DFT results

- Mo((CH3)3CN) adsorbed on Mo(110) precovered with 10.7 O per nm², surface cell area 1.12 nm²: r2SCAN+rVV10//rev-vdW-DF2 (remark: the same calculation in rev-vdW-DF2 missed its lab check on clean surfaces; the layer rearranges into a higher form than its reference, and a lower one may exist; the layer has a lower arrangement that the search missed) formation energy (reference phases: Mo(s), CH4(g), NH3(g), H2(g)) 3.33 eV
- O_i in a-Ga-Zn-O (Ga:Zn = 1:5), site geometry at q = 0: peroxide, O(1)–Zn 1.93, 2.08 Å, O(2)–Zn 1.94, 1.98 Å, EF = EC, ½O2 reference: DFT (r2SCAN) (remark: a learned potential made the glass; not checked against measurements, and a related check on crystals missed; one site in one model) ΔEf (charge 0) 0.71 eV
- adsorbed CH3N(C)CHCH2N(CH2)CH2 on Al/Co-terminated CoAl(110): RPBE//rev-vdW-DF2 (remark: the same calculation in rev-vdW-DF2 missed its lab check) formation energy (gas-phase references: CH4, NH3, H2) 9.27 eV
- Cp adsorbed on Si/Ti-terminated C54-TiSi2(131) (axes a < b < c): RPBE//rev-vdW-DF2 (remark: the same calculation in rev-vdW-DF2 missed its lab check) ΔEf [CH4(g)/H2(g) reference] 5.40 eV
- Ir(PF3)* on Si-terminated IrSi(011) (setting with b < a < c): r2SCAN+rVV10//rev-vdW-DF2 (remark: the same calculation in rev-vdW-DF2 missed its lab check) formation energy (reference phases: Ir(s), HF(g), PH3(g), H2(g)) -2.76 eV
- adatom in the W/bcc-W(110) system, larger simulation cell, 126 sites, ideal bulk termination: RPBE (remark: not checked against measurements) E^f with respect to bulk 1.23 eV
- nitrogen substituting for oxygen in amorphous indium gallium zinc oxide (In:Ga:Zn = 4:1:1), O site with original O–In bond lengths of 2.14, 2.18, 2.24 and 2.40 Å, EF at the CBM, referenced to ½N2 and ½O2: hybrid DFT (HSE06) (remark: a learned potential made the glass; not checked against measurements, and a related check on crystals missed; one site in one model) ΔEf (charge +1) 5.41 eV, ΔEf (charge -1) 4.22 eV
- Al(CH3)Br adsorbed on the Al-terminated Al3Ti(110) surface: rev-vdW-DF2 (remark: this method missed its lab check) formation energy (reference phases: Al(s), HBr(g), CH4(g), H2(g)) -1.72 eV
- Al(CH3CH(CH2)CH3) adsorbed on Al-terminated RuAl(100): rev-vdW-DF2 (remark: this method missed its lab check) ΔEf (vs. Al(s), CH4(g), H2(g)) 2.86 eV
- interstitial F in amorphous In-Zn oxide (In:Zn = 1:2), at a site where it rests at charge -1 as a fluoride ion, with F bonded to Zn at 2.13 Å, Zn at 2.14 Å, In at 2.49 Å, Fermi level at the conduction band minimum, against ½F2: DFT (r2SCAN) (remark: a learned potential made the glass; not checked against measurements; one site in one model) ΔEf (charge -1) -3.29 eV
- TaCp(NH)(CO) adsorbed on N-terminated ε-TaN(10-11): r2SCAN+rVV10//rev-vdW-DF2 (remark: the same calculation in rev-vdW-DF2 missed its lab check) formation energy referenced to solid Ta and gas-phase CH4, H2O, NH3 and H2 3.17 eV
- Rh(111) with adsorbed CH3CHOH: r2SCAN+rVV10//rev-vdW-DF2 (remark: the same calculation in rev-vdW-DF2 missed its lab check; the slab's lower magnetic state isn't used) formation energy (gas-phase references: CH4, H2O, H2) 1.30 eV
- cyclo[C(CH3)(SiI)CHCHCHCH] adsorbed on Si-terminated PtSi(011) (axes b < a < c): r2SCAN+rVV10//rev-vdW-DF2 (remark: the same calculation in rev-vdW-DF2 missed its lab check) formation energy referenced to gas-phase CH4, SiH4, HI and H2 4.35 eV
- Ru(10-11) with adsorbed CHC: r2SCAN+rVV10//rev-vdW-DF2 (remark: the same calculation in rev-vdW-DF2 missed its lab check) ΔEf [CH4(g)/H2(g) reference] 1.64 eV
- CHCHC adsorbed on the Si-terminated HfSi(210) surface (b < c < a): optB88-vdW//rev-vdW-DF2 (remark: the same calculation in rev-vdW-DF2 missed its lab check) ΔEf [CH4(g)/H2(g) reference] 3.24 eV
- N on O's site in amorphous In-Ga-Zn oxide (In:Ga:Zn = 2:3:1), at an O site originally bonded to Ga at 1.95 Å, Ga at 2.12 Å, In at 2.13 Å, In at 2.30 Å, Fermi level at the conduction band minimum, against ½N2 and ½O2: DFT (r2SCAN) (remark: a learned potential made the glass; not checked against measurements, and a related check on crystals missed; one site in one model) ΔEf (charge +1) 5.40 eV, ΔEf (charge -1) 3.89 eV